{"formula": "H-terminated Si(100)-(2×1), one H per surface dimer atom", "case": "bis(2,4-dimethylpentadienyl)ruthenium adsorbed, 1.18 nm² cell", "xc": "r2SCAN+rVV10", "remark": "not checked against measurements; crowded by its periodic images", "molecular ΔE_ads (negative for binding) [eV]": -0.58}
{"formula": "solid Ti(C7H7)(C5H5) (C7H7 has SMILES C1=CC=C[CH-]C=C1)", "case": "molecular crystal, space group Pnma, 4 formula units per primitive cell, hypothetical packing copied from the Zr analogue", "xc": "r2SCAN-D4//rev-vdW-DF2", "remark": "the same calculation in rev-vdW-DF2 missed its lab check on differences between like compounds; melting and decomposition are ignored; this method overstates metal-organics' vapor pressures, on average over tenfold", "decimal logarithm of the saturated vapour pressure in Pa at 25 °C": -0.3, "decimal logarithm of the saturated vapour pressure in Pa at 75 °C": 1.9, "decimal logarithm of the saturated vapour pressure in Pa at 125 °C": 3.4, "decimal logarithm of the saturated vapour pressure in Pa at 175 °C": 4.7, "subl. temp. (VP = 1 mmHg) [K]": 356}
{"formula": "amorphous Si36N22C28H54 (SiCN:H, [H] = 39 at.%)", "case": "one H2O molecule, at one cell's bottleneck, in a ring of 13 Si, 10 C and 3 N atoms, centred 1.92 Å from the nearest atom of the undisturbed glass, closest contact H to H 1.95 Å, at the transition state", "xc": "r2SCAN+rVV10", "remark": "the glass is a bond-switching model; for the intact gas, which may also react with the glass", "highest harmonic frequency of the guest (host atoms fixed) [cm-1]": 3860, "2nd highest harmonic frequency from the guest-only partial Hessian [cm-1]": 3770, "3rd highest harmonic normal-mode frequency of the gas species with the glass network fixed [cm-1]": 1600, "4th highest harmonic vibrational wavenumber of the guest in the rigid glass [cm-1]": 310, "5th highest harmonic vibrational wavenumber of the guest in the rigid glass [cm-1]": 300, "6th highest harmonic vibrational wavenumber of the guest in the rigid glass [cm-1]": 240}
{"formula": "SiO2(101) surface (α-cristobalite) bearing 4.9 OH/nm² as single silanols", "case": "reaction O-SiMe2(NMe2)* + H2O2 → O-SiMe2(OOH)* + HNMe2 (co-reactant's ligand exchange; following O-H* + SiMe2(NMe2)2 → O-SiMe2(NMe2)* + HNMe2; the grafted Si is bonded to one O of the surface), 1.63 nm² cell", "xc": "r2SCAN+rVV10", "Si–O distance for the bond formed in the reaction, in the product [angstrom]": 1.68, "H–O distance for the bond formed in the reaction, in the product [angstrom]": 0.96}
{"formula": "the gas-phase dissociative electron attachment e⁻ + SrMe2 → SrMe + CH3⁻", "xc": "ωB97M-V//ωB97X-D3(BJ)", "remark": "not checked against measurements", "reaction threshold energy from thermochemistry at 0 K [eV]": 2.05}
{"formula": "vacancy on the O sublattice at the 180° ferroelectric domain wall on (100) in polar orthorhombic (Pca2₁) Hf0.5Zr0.5O2", "case": "with the tetragonal pattern reversed and the polar layers in register, cations ordered in planes that alternate along c, charge 0, defect at (0.25, 0.75, 0.25) of the non-polar parent's cell, 3-fold O site, one defect per 51 Å² of wall, wall moving with oxygen crossing the cation plane", "xc": "PBEsol on r2SCAN+rVV10 geometries", "remark": "not checked against measurements", "Eb of the pristine domain wall (same wall area) [eV]": 0.116}
{"formula": "bare Ru(0001) slab", "case": "bis(cyclopentadienyl)ruthenium adsorbed on a full inhibitor layer of 3-hexyne (bound by hexyne → C6H9* + ½ H2; 3.2 per nm²), 1.57 nm² cell, gas at 10 Pa", "xc": "transition-state theory on r2SCAN+rVV10", "remark": "not checked against measurements; with estimated vibrations", "log10 of the equilibrium fractional coverage by the intact molecule at 250 °C, ignoring reactions": -6.7}
{"formula": "clean TiN (100) facet", "case": "reaction phenol → C6H5O* + H* (by C-H scission, with the H going to the surface's N), 1.16 nm² cell, gas at 10 Pa", "xc": "transition-state theory on rev-vdW-DF2//r2SCAN+rVV10", "remark": "this method missed its lab check on sticking probabilities; the product can fall back, so it assumes a further step that takes 1 s; with estimated vibrations", "log10 of the net rate per site in s⁻¹ at 150 °C, for this reaction in the absence of competing ones": -16.5, "log10 of the net rate per site in s⁻¹ at 250 °C, for this reaction in the absence of competing ones": -16.0, "log10 of the net rate per site in s⁻¹ at 350 °C, for this reaction in the absence of competing ones": -15.6, "log10 of the net rate per site in s⁻¹ at 450 °C, for this reaction in the absence of competing ones": -15.3}
{"formula": "H loss from CHCCH* to give CHCC* and H* on the N-terminated (10-11) facet of epsilon-TaN", "xc": "harmonic transition-state theory on optB88-vdW//rev-vdW-DF2", "remark": "the same calculation in rev-vdW-DF2 missed its lab check on barriers", "log10 k_fwd (s⁻¹) at 200 °C": 6.9, "log10 k_fwd (s⁻¹) at 300 °C": 8.1, "log10 k_fwd (s⁻¹) at 400 °C": 9.0, "log10 of the reverse rate constant in s⁻¹ at 300 °C, per site at unit coverages": 3.5}
{"formula": "β-silicon nitride", "sg": "P63/m", "case": "S_N defect, charge -2, spin 1/2, on the N site with 3 Si at a mean 1.74 Å, about C1 symmetry, nucleus: Si with 4 N at 1.69 to 1.75 Å, 5.46 Å from the atom with the most spin", "xc": "r2SCAN on HSE06 geometries", "remark": "this charge is never the stable one", "integrated spin magnetization in the atom's Voronoi volume [electrons]": 0.005}
{"formula": "one adsorbed Gd atom on an Ag(111) substrate", "xc": "r2SCAN+rVV10", "nearest-neighbor Ag distance at the lowest-energy site [angstrom]": 2.84, "height above the topmost atom of the clean surface at the most stable adsorption site [angstrom]": 2.17, "Bader charge q in the most favorable site [e]": 1.23, "abs(ms) of the adatom from Hirshfeld partitioning, lowest-energy adsorption site [μ_B]": 7.76, "energy in the hcp hollow less that in the fcc hollow [eV]": -0.008}
{"formula": "otherwise clean Si(001)-(2×1) with all first-layer atoms being Ge", "case": "reaction BH* → B* + H* (decomposition of an adsorbed fragment; the group's H moves to a surface Ge atom that is two bonds from its site) bridging the two atoms of one dimer (Ge and Ge), 2.36 nm² cell", "xc": "transition-state theory on r2SCAN+rVV10", "remark": "this method missed its lab check on barriers", "base-10 logarithm of the barrier-crossing rate constant in s⁻¹ at 400 °C": 1.0, "base-10 logarithm of the barrier-crossing rate constant in s⁻¹ at 600 °C": 3.8, "base-10 logarithm of the barrier-crossing rate constant in s⁻¹ at 800 °C": 5.6, "base-10 logarithm of the barrier-crossing rate constant in s⁻¹ at 1000 °C": 6.9}
{"formula": "In-O cleavage by aqueous HO2⁻ (O-O bond preserved) in an In(OH)2(H2O)-OIn(OH)2(H2O) cluster representing In2O3", "case": "3 further explicit waters, etchant at 1 mol/L, a path on which the metal first binds the new group", "xc": "ωB97M-V/SMD//B3LYP-D4", "remark": "this method missed its lab check; the metal has fewer neighbors than in many solids, so may react far more easily than its film; the metal may hold too few waters; ωB97M-V's barriers on metals are below measured ones; forms with a further bridge, which can be much lower, were left out", "in vacuo electronic energy contribution to the free energy of activation at 25 °C [kJ mol⁻¹]": 59.2, "continuum solvation contribution to ΔG‡ at 25 °C [kJ mol⁻¹]": -19.4, "zero-point vibrational energy (ZPVE) contribution to the Gibbs energy of activation at 25 °C [kJ mol⁻¹]": -1.5, "thermal enthalpy correction to ΔG‡ (excluding ZPE) at 25 °C [kJ mol⁻¹]": -2.3, "ΔG‡ − ΔH‡ at 25 °C (entropic term, −TΔS‡) [kJ mol⁻¹]": 4.1}
{"formula": "rutile-type TiO2–SiO2 superlattice with (110) interfaces", "case": "1 and 3 cation planes in turn, stress-free, space group Pmc21, the ideal rutile cell's axes a ≤ b", "xc": "DFT-LDA", "remark": "not checked against measurements", "a-axis lattice constant [angstrom]": 4.284, "lattice constant b [angstrom]": 4.284, "length of lattice vector c [angstrom]": 2.728, "cell volume per formula unit [Å³]": 25.04}
{"formula": "one Al atom on free-standing monolayer 1H-MoS2 with one S vacancy in the top face, under 2% biaxial tensile strain", "xc": "RPBE on r2SCAN+rVV10 geometries", "remark": "the same calculation in r2SCAN+rVV10 missed its lab check", "depth of the deepest binding site below the free-atom energy (positive if bound) [eV]": 2.30, "saddle-point energy for passing through, measured from the free-atom limit [eV]": 0.93, "energy relative to an adatom on the pristine sheet at its deepest site [eV]": -1.01, "ΔETS for passing through the sheet (ref. adatom on pristine sheet) [eV]": 2.22}
{"formula": "As dangling-bond centre with one As, one Ga and one In neighbour near the interface of Al2O3 and As-terminated In0.5Ga0.5As(001)", "case": "1.4 Å into the In0.5Ga0.5As from interface 2, the lower As-terminated (001) face of In0.5Ga0.5As against Al2O3, total charge 0, reaction: among the atoms of As• + HF, a step that breaks As-H and forms As-H", "xc": "RPBE + transition-state theory with a kT/h prefactor", "remark": "one path at one site in one model; a more direct path may be much lower; more than one step, with one saddle converged; the products have a lower arrangement; not checked against measurements", "log10 k_−1 (k_−1 in s⁻¹, reverse step, ZPE-corrected) at 125 °C": -9.1, "log10 k_−1 (k_−1 in s⁻¹, reverse step, ZPE-corrected) at 400 °C": 0.1}
{"formula": "fcc Ir(100) with one adsorbed S atom per cell", "case": "118 Å² surface cell", "xc": "LAK + Boltzmann transport", "remark": "the same calculation in r2SCAN missed its lab check", "1 - p (0 for a specular surface)": 0.450, "(ρ − ρ_bulk)·d per surface of a thick film [μΩ cm nm]": 3.38, "σ_diff per defect [Å²]": 21.7, "ρt (defective) − ρt (clean), scaled to an areal defect density of 1 nm⁻² [μΩ cm nm]": 1.63}
{"formula": "β-Ga2O3 (space group C2/m) doped with 3.2×10²¹ cm⁻³ F (5.56% substitution on the O sublattice)", "case": "periodic array of neutral dopants, site beside 3 Ga (1 of them tetrahedral), at the undoped r2SCAN lattice, site symmetry m", "xc": "DFT (r2SCAN)", "remark": "the same calculation in HSE06 missed its lab check; another form is close in energy, and other methods may prefer it", "SOC-induced change in the optical effective mass (undoped host, rigid-band approximation, same electron concentration) [%]": 0.0}
{"formula": "P at the Σ3 (111)[1-10] symmetric tilt grain boundary in bcc Mo", "case": "interstitial, 5.82 solute atoms per nm²", "xc": "DFT (r2SCAN)", "remark": "the solute changed the boundary's structure", "smallest distance between an phosphorus atom and any molybdenum atom [angstrom]": 2.33, "Bader charge qB of the P impurity [e]": -1.07, "normal expansion relative to the clean grain boundary [angstrom]": 0.60}
{"formula": "amorphous InGaZnO4 of low density (5.53 g/cm³)", "case": "O vacancy (charge +1; the missing O was bonded to 3 In and 1 Ga; nearest metals In at 1.7 Å, Ga at 2.0 Å, In at 2.5 Å, In at 2.5 Å and Zn at 3.3 Å)", "xc": "HSE06 on r2SCAN geometries", "remark": "not checked against measurements; a learned potential made the glass; this form is never the stable one in HSE06", "standard deviation of the full EPR spectrum due to In, Ga and H hyperfine splittings [mT]": 205.7, "standard deviation σ of the entire In, Ga and H hyperfine pattern in ESR after removing the nucleus with the largest contribution [mT]": 30.9, "spin PR (fraction of the ~170-atom supercell)": 0.054}
{"formula": "the gas-phase reaction Ba(NEt2)2 → Ba(NHEt)(NEt2) + C2H4", "xc": "PBE0-D3(BJ)", "remark": "not checked against measurements", "reaction enthalpy ΔHr at T = 298 K [kJ mol⁻¹]": 94.8, "entropy change of the reaction at 298 K and 1 bar [J/(mol K)]": 167}
{"formula": "atomic hydrogen occupying a subsurface interstice of aluminum/iridium-terminated IrAl(110)", "case": "2.0 H atoms/nm², most stable site 2.15 to 4.3 Å deep", "xc": "rev-vdW-DF2", "signed vertical distance of H above the clean slab's top atoms [angstrom]": -3.09, "d_min(H–Ir) [angstrom]": 1.67, "d_min(H–Al) [angstrom]": 2.01, "atoms-in-molecules (AIM) charge of hydrogen [e]": -0.31}
{"formula": "gaseous V(SH)2", "case": "name: bis(sulfanyl)vanadium", "xc": "ωB97M-V without VV10//ωB97X-D3(BJ)", "net dipole moment [D]": 0.25}
{"formula": "gaseous Mo(EtCp)(CO)", "case": "name: carbonyl(ethylcyclopentadienyl)molybdenum", "xc": "r2SCAN-D4//ωB97X-D3(BJ)", "first vertical ionization energy [eV]": 6.43, "adiabatic ionisation potential (AIP) [eV]": 6.25}